Task: estimate the r2SCAN on r2SCAN+rVV10 geometries result for a freestanding corundum-type Al2O3 (α phase, R-3c) nanosheet with (11-20) faces and a thickness of 6 cation layers (indexed on a 4.8 × 4.8 × 13.0 Å cell, with 2 NH3 taken up on each face per 36 Å² cell) (remark: not checked against measurements).
Answer: surface energy (mean of both faces, relative to the crystal and free NH3 at 0 K) 0.87 J/m2, energy relative to the bulk α (corundum, R-3c) phase and free NH3 at 0 K 160.5 meV per cation and energy change from the bare film (per NH3 taken up, negative if favorable) -1.578 eV

Q: What does r2SCAN on r2SCAN+rVV10 geometries give for a substrate-free ZrO2 film 10 cation layers thick, cut parallel to the (111) plane of the monoclinic P21/c crystal (bare) (remark: not checked against measurements)?
A: The surface energy (mean of both faces) is 1.34 J/m2, the energy relative to the bulk monoclinic (P21/c) phase is 206.3 meV per cation and the magnitude of the difference between its faces' vacuum levels is 0.00 eV.

Task: estimate the r2SCAN on r2SCAN+rVV10 geometries result for a vacuum-separated Hf0.5Zr0.5O2 (101) slab containing 12 cation planes and constructed from the non-centrosymmetric orthorhombic structure (space group Pca2_1) (polar axis c, Hf and Zr in alternate planes, 1×2 cell, with 1 × (O²⁻ added on the positive face and O²⁻ taken off on the negative face) per 74 Å² cell) (remark: not checked against measurements).
Answer: surface energy (mean of both faces) 1.82 J/m2, energy relative to the bulk monoclinic (P21/c) phase 402.3 meV per cation, energy of the crystal that it was cut from relative to the bulk monoclinic (P21/c) phase 54.6 meV per cation, energy change from the bare film (per pair of charges put on the faces, negative if favorable) -2.229 eV and vacuum level at the polarization's positive face minus that at its negative face 0.96 eV

Task: estimate the r2SCAN on r2SCAN+rVV10 geometries result for a T-phase (P42/nmc) HfO2 (100) film with 8 layers of metal ions and vacuum on both sides (indexed on a 3.6 × 3.6 × 5.2 Å cell, with 3 H2O taken up on each face per 37 Å² cell) (remark: the same calculation in r2SCAN+rVV10 missed its lab check; it may have no barrier to the lower form; only metastable).
Answer: surface energy (mean of both faces, relative to the crystal and free H2O at 0 K) -0.25 J/m2

Q: What does r2SCAN on r2SCAN+rVV10 geometries give for the 6-cation-layer brookite TiO2(001) slab in vacuum (indexed on a 9.2 × 5.4 × 5.1 Å cell, at +2% biaxial strain, bare) (remark: not checked against measurements)?
A: The surface energy (mean of both faces, relative to the equally strained crystal) is 1.04 J/m2 and the magnitude of the difference between its faces' vacuum levels is 0.00 eV.